compound & space group & case & method & result \\
\hline
Pb$_3$IF$_5$ & No. 129 & - & DD-r²SCANH with spin-orbit coupling & bandgap difference (lowest direct − fundamental, DD-r2SCANH) 0.00 eV \\
Ni$_2$RuAl$_2$ & No. 139 & - & r²SCAN & mass density 7.43 g/cm3; E$_{coh}$ 5.09 eV atom⁻¹; Fermi-level density of states 0.592 per eV per atom \\
YSiBr & No. 164 & wavelength: 633, thickness: 10 & PBE, for the best-conducting or the mean polarisation & lowest plasmon energy for the most conductive or the average polarisation 15.74 eV \\
PaO$_2$(IO$_3$) & No. 31 & - & r²SCAN & total (electronic + ionic) dielectric constant 12.5 \\
Y$_2$O$_2$(O$_2$) & No. 14 & - & r²SCAN+rVV10 & ΔE vs. competing phases 20 meV atom⁻¹ \\
Tl$_2$Ac$_2$CdSe$_5$ & No. 156 & - & r²SCAN & total (electronic + ionic) dielectric constant 18.5 \\
Pd$_3$V$_2$S$_8$ & No. 55 & - & HSE06 & computed electronic band gap 1.04 eV \\
Tc2Os & P63/mmc & - & isotropic Eliashberg theory in PBEsol & isotropic Migdal–Eliashberg critical temperature 4.7 K \\
Y$_4$PtTe$_3$ & No. 221 & wavelength: 633, thickness: 10 & PBEsol & chroma C* 16; total solar absorptance of a smooth, flat surface 53 %; visible light transmittance of a film 10 nm thick 54 %; width of the hyperbolic energy window 0.00 eV; 633 nm reflectivity contrast between light polarizations 0 points \\
Ba$_3$BiBr$_3$ & No. 221 & - & r²SCAN+rVV10 & V/N 44.6 Å³/atom \\
tetragonal scheelite BiVO$_4$ & No. 88 & - & r²SCAN & high-frequency dielectric constant ε$_∞$ 6.47; lowest zone-centre optical mode frequency 55 1/cm; top of the phonon spectrum at Γ with the LO–TO correction applied 887 1/cm; average frequency of the IR-active modes 81 1/cm \\
LaYAu$_2$ & No. 38 & - & r²SCAN & computed electronic band gap 0.00 eV \\
BaPdS$_2$ & No. 63 & - & r²SCAN & formation enthalpy -1.44 eV atom⁻¹ \\
Ca7Tl2N2Te & Cmmm & - & r²SCAN+rVV10 & signed spin polarisation of the current (majority +, minority −) 0.0 %; root-mean-square band velocity at E$_F$ 3.22 10⁵ m/s; smallest principal value of the plasma frequency tensor 1.04 eV; ρλ 124.6 10⁻¹⁶ Ω m²; ρλ along the best axis 104.3 10⁻¹⁶ Ω m²; worst-axis ρλ product 200.6 10⁻¹⁶ Ω m² \\
Zr$_2$SnH & No. 140 & - & r²SCAN & V/N 17.6 Å³/atom \\
Hf2Si & I4/mcm & - & r²SCAN & smallest principal value of the plasma frequency tensor 2.79 eV; largest principal plasma frequency 4.64 eV; root-mean-square band velocity at E$_F$ 4.73 10⁵ m/s; ρλ 20.7 10⁻¹⁶ Ω m²; ρλ along the best axis 12.3 10⁻¹⁶ Ω m²; worst-axis ρλ product 31.5 10⁻¹⁶ Ω m² \\